Simulation summary

Q: What does hybrid DFT (HSE06) give for a substitutional carbon impurity at the germanium site (C_Ge) in zinc-blende GeSi (ordered model, charge q = 0)?
A: The direction-independent on-site spring constant k of carbon is 13.5 eV/Å².

Task: estimate the optB88-vdW//rev-vdW-DF2 result for adsorbed CO₂ on Al/Ni-terminated NiAl(110) (remark: the same calculation in rev-vdW-DF2 missed its lab check).
Answer: Ead (negative = bound) -0.74 eV and ΔEf (vs. H₂O(g), CH₄(g), H₂(g)) 1.13 eV